trigonal Ag₃Rh₂Mg₄ [P-3m1] was studied in r²SCAN, where its mean atomic volume equals 16.2 A^3/atom.
LaHfRh2 [P4/mmm] was studied in PET-MAD-S 1.6 (machine-learned potential), where its ΔHf equals -0.86 eV per atom.
Within HSE06, a neutral Ga-on-N antisite (1-fold site) in Ga5N2P2Sb [Cm] (30-atom cell, from the pure elements) (remark: doubtful: it includes the strain energy of another functional's geometry) is found to have a defect formation energy of 0.19 eV.
tetragonal SnAg₈Sc₁₀Si [I4/mmm] was studied in r²SCAN, where its mass per unit volume equals 6.054 g/cc, its mean distance to the closest neighbouring atom equals 2.953 Å, its unit-cell edge length a equals 4.845 Å, its lattice constant c equals 34.10 Å, its average nearest-neighbor distance around Si (CN = 8) equals 2.973 Å and its average nearest-neighbor distance around Sn (CN = 8) equals 2.973 Å.
The (001) surface of CaMgAuAl [C2/m] (22.7 Å film) was studied in optPBE-vdW (remark: doubtful), where its N(E) within ~0.2 eV of EF equals 0.530 states/eV per atom.
rhombohedral Bi₂Sn₄P (10-11) [R-3m] (3.7 Å thin film) was studied in r2SCAN+rVV10, where its N(E) within ~0.2 eV of EF equals 0.429 states/eV per atom.
Within SevenNet-l3i5 (machine-learned potential), rhombohedral BaGe₇As₁₂ [R-3] is found to have a Hill-averaged shear modulus GH of 11.72 GPa, an E_VRH of 30.47 GPa, a single-crystal elastic constant C11 of 44.31 GPa, a single-crystal elastic constant C12 of 18.29 GPa, a single-crystal elastic constant C13 of 16.09 GPa and a single-crystal elastic constant C33 of 39.34 GPa.
Within BEEF-vdW, hexagonal scandium monosulfide (11-20) [P6₃/mmc] (7.2 Å thin film) (remark: doubtful: it includes the strain energy of another functional's geometry) is found to have a surface energy per unit area of 1.11 J/m2.
V_N[0] (site 1 of 5) in trigonal Nb₄Hf₂CN₅ [P3m1] (supercell size: 48 atoms) was studied in HSE06, where its N(E) within ~0.4 eV of EF equals 0.255 states/eV per atom.
tetragonal Zn₃NiFeV [I4/mmm] was studied in LDA (remark: doubtful), where its net spin moment equals 0.43 μ_B/atom.
tetragonal SnPb₃Se₄ (110) [P4/mmm] (6.1 Å thin film) was studied in HSE06, where its VBM depth below vacuum equals 4.60 eV.
Within r²SCAN, N substituting for O in MnRhAsO [P4/nmm] (1 in 8) is found to have a substitution energy of 2.83 eV.
rhombohedral Ga₃In₂AsSb₄ (11-20) [R3m] (8.8 Å thin film) was studied in HSE06, where its theoretical minimum direct band gap equals 1.455 eV.
V_Si[0] (next to 2 Hf, 9 Si and 3 Ti) in orthorhombic NbTiHf₂Si₈ [C222] (pure-element reservoirs, 36-atom supercell) was studied in PET-OMat-S (machine-learned potential) (remark: doubtful), where its defect formation energy equals 1.60 eV.
Within r²SCAN, Al_Zn (next to 1 S and 3 Te) in rhombohedral Zn₃CdS₂Te₂ [R3m] (1-in-12 replacement) is found to have a unit-cell edge length a of 4.160 Å, a lattice constant c of 41.23 Å, an average distance from the dopant site to its 4 nearest neighbors of 2.528 Å and a relative change in volume per atom of 1.666 %.
Within r2SCAN0, triclinic AgCu₃Si₂S₂Se₄ [P1] is found to have a theoretical band gap of 2.86 eV.
trigonal Zn₂BeTe₃ [P3m1] was studied in r²SCAN, where its theoretical minimum direct band gap equals 2.288 eV.
Nb substituting for Zr in Zr2TiIr2In3 [Amm2] (1 in 6) was studied in r2SCAN+D3(BJ), where its substitution energy equals 1.21 eV.
Within MACE-MPA-0 (machine-learned potential), tetragonal In₂IrO₆ [P4₂/mnm] (remark: without LO-TO splitting) is found to have a highest phonon wavenumber at q = 0 (without LO–TO splitting) of 682 cm-1.
S_Se in rhombohedral GdNaSe₂ [R-3m] (25% S doping) was studied in r²SCAN, where its theoretical widest DOS gap near the Fermi level EF equals 1.928 eV and its theoretical E_gap (HOMO-LUMO) equals 1.928 eV.
Within SCAN+rVV10, monoclinic WNbCl₈ [C2] is found to have a mean atomic volume of 23.3 A^3/atom.
Mg substituting for In (site 3 of 5) in In5Ga2As2Sb5 [Cm] (1 in 15) was studied in HSE06, where its substitution energy equals 0.31 eV.
cubic GaNi₂Sc (110) [Fm-3m] (8.4 Å thin film) was studied in HSE06 (remark: doubtful: it includes the strain energy of another functional's geometry), where its surface energy per unit area equals 1.42 J/m2.
Within r²SCAN, tetragonal Pt₄Mo (100) [I4/m] (9.3 Å thin film) is found to have a N(E) within ~0.2 eV of EF of 0.828 states/eV per atom.
A (100) surface slab of Mn₅Ge (thickness t ≈ 7 Å) was studied in PBEsol (remark: doubtful), where its work function equals 4.67 eV.
Ti12Zn3Sn [Im-3m] was studied in MACE-MPA-0 (machine-learned potential), where its Hill-averaged shear modulus GH equals 35.30 GPa, its E_VRH equals 94.61 GPa, its max. Γ phonon freq. (computed cell) equals 189.1 cm-1, its energy of mixing ΔE_mix (reference states: Ti₃Sn and Ti₃Zn, both in space group Pm-3m) equals 8.542 meV/atom and its polycrystalline Poisson's ratio ν (Hill average) equals 0.340.
Within HSE06, cubic IrSrSi [P2₁3] is found to have a theoretical band gap of 0.00 eV.
Within PBEsol, orthorhombic Co₇Ti₂ (001) [Fmmm] (5.8 Å thin film) (remark: doubtful) is found to have a surface energy per unit area of 2.70 J/m2.
Within r2SCAN+rVV10, hexagonal GaAgSc (11-20) [P6₃/mmc] (4.4 Å thin film) is found to have a work function of 4.14 eV.
monoclinic Sn₃In₅Pd₆ [Cm] was studied in PET-OMAD-S (machine-learned potential), where its Hill-averaged shear modulus GH equals 16.39 GPa, its E_VRH equals 46.48 GPa, its max. Γ phonon freq. (computed cell) equals 204.3 cm-1, its energy of mixing ΔE_mix (reference states: Pd₃In₄ and Pd₃Sn₄, both in space group C2/m) equals -12.88 meV/atom, its polycrystalline Poisson's ratio ν (Hill average) equals 0.418 and its speed of sound (longitudinal, polycrystalline) equals 3.595 km/s.
tetragonal MoCs₂OF₅ [I4mm] was studied in r2SCAN+D3(BJ), where its conduction-band effective mass equals 5.60 m0.
A (0001) surface slab of Co₃Fe₂ (t_film ≈ 8 Å, surface ∥ parent {111}_cubic) was studied in HSE06 (remark: doubtful: the result may owe much to the strain of another method's geometry), where its work function equals 3.88 eV.